Computed values

## W-doped (11-21)[1-100] symmetric tilt GB in hcp Ru, areal solute density 1/0.84 nm⁻²
r2SCAN results
remark: this method missed its lab check
ΔE_seg for the most stable segregation site, bulk Ru substitutional reference (negative = attractive): -0.17 eV